Computed values

Formula; Symmetry; System; Method; Result
double perovskite La₂MgZrO₆; -; -; HSE06; formation energy -3.4 eV/atom
Ba₂CoSi₂O₇; P4̄2₁m, no. 113; -; r²SCAN; "shear modulus 39 GPa; Young's modulus 104 GPa"
Bi₈In₇AlO₂₄; P1, no. 1; -; r²SCANh; net magnetic moment 0.0 μB/atom
beta-Ga2O3; C2/m; -; r²SCAN+rVV10, averaged at 300 K; mean hole mass 3.37 mₑ
TlBrF; Pm, no. 6; (111) surface plane; r²SCAN+rVV10; surface energy 0.3 J/m2
Ge₅Te₆; R3̄m, no. 166; -; r²SCAN+D4; net magnetic moment 0.0 μB/atom
AgBi₃; Imm2, no. 44; (141) surface plane; r²SCAN+D4; surface energy 0.4 J/m2
Co₂₈Al₁₄Si₂₈S; P3, no. 143; without spin polarization; r²SCAN; volume 12 Å³/atom